First-principles data

## C (carbon) in Fd3̄m, substitutional tungsten, charge state +2, off-center W, free-carrier scattering neglected
HSE06 (partly with r²SCAN force constants) + T-matrix and Boltzmann transport results
remark: the same calculation in r2SCAN missed its lab check on dopants that give free carriers; rough, as it's largely extrapolated to long waves; from a small supercell, whose images affect the defect strongly
lattice thermal conductivity at 300 K (1e21 defects/cm³): 80.0 W/(m K)

## interstitial Sb in 42% H a-SiC:H, q = 0, mean over supercells
r2SCAN meta-GGA results
remark: not checked against measurements; the glass is a bond-switching model; a lower path may be missing
barrier to migrate 10 Å from its lowest site: 3.04 eV

## bilayer of a-Al₂O₃ on top of a-InGaZn₄O₇, Ga atom (bonded to 4 O at 1.82 to 1.86 Å; 2.9 Å from the defect's centre; 0.5 Å into the amorphous InGaZn4O7 from the interface) at interstitial O (charge 0; 0.3 Å into the amorphous Al2O3 from the interface) in a stack
r²SCAN ΔSCF on HSE06 geometries results
remark: atoms' shifts narrowly missed their lab check; one small model of the interface
core-level Ga 2p binding-energy shift (relative to the mean line inside the amorphous InGaZn4O7 without the defect): 0.39 eV

## amorphous oxide of In and Zn in the atomic ratio 2:1, O atom (bonded to 4 In; 2.67 Å from the defect) at interstitial H (charge -1; as H on metal; nearest metals Zn at 1.7 Å, In at 1.9 Å, In at 2.7 Å, In at 3.1 Å and In at 3.2 Å)
r2SCAN meta-GGA results
remark: not checked against measurements; a learned potential made the glass; usually not the lowest form at this charge; without the cell's charged background, about 0.2 eV higher per unit of positive charge; with the core hole its sign may differ
initial-state O 1s binding-energy shift (relative to its element's mean in the defect-free film): -0.30 eV
initial-state O 1s binding-energy shift (relative to the same atom without the defect): -0.21 eV

## interstitial C at the asymmetric 35.4° grain boundary (1 -4 1)/(-11 -4 5) (Σ27) in bcc W, site ranked 26 of 77 from the most stable by a learned potential, 0.78 solute atoms per nm²
r²SCAN + Landauer transport results
remark: this method missed its lab check on pure metals' clean boundaries
specific resistance added to the clean boundary's: 0.098 fΩ m²
specific resistance: 1.55 fΩ m²
mean electron reflection probability (incident from the (1 -4 1) grain): 57.6 %
mean electron reflection probability (incident from the (-11 -4 5) grain): 56.5 %
Landauer conductance per area: 0.3679 ×10¹⁵ S/m²

## SH/H-terminated Ge(100)-(2×1) (one of each per dimer, all SH on the same side of the dimer row), gain peak (mostly the antisymmetric C-H stretch of CH3 bonded to N; the lower in wavenumber of 2 such) in the infrared difference spectrum (after less before, reacting groups only, field normal to the surface, 20 cm-1 line width) of the step S-H* + Hf(NMe2)4 → S-Hf(NMe2)3* + HNMe2, lateral cell size 1.3 nm²
r²SCAN+rVV10 results
remark: the product may have lower forms
harmonic wavenumber: 2984 cm-1

## WSi₂ (tungsten silicide) in I4/mmm, rhodium on the tungsten site, chemical potentials bounded by the elemental phases or spontaneous vacancy formation, competing compounds not considered
RPBE on r²SCAN geometries results
remark: not checked against measurements; may not be converged with the cell's size
solution energy (W-rich, Rh from bulk Rh): 0.75 eV
solution energy (Si-rich, Rh from bulk Rh): -0.16 eV

## H₁₂Si₁₀₈ model of a-Si:H with 10% H, reaction Si-Si + HCl → Si-Cl + H-Si of one molecule with one Si-Si bond, via the lowest-energy TS located among the bonds studied
r²SCAN+rVV10 results
remark: barely checked against measurements; a learned potential made the glass; probably about 0.2 eV too low, to judge by coupled cluster on molecules; the molecule may have easier ways to react; the attacked bond doesn't fully break
activation barrier (from the molecule's lowest state beside the bond): 0.11 eV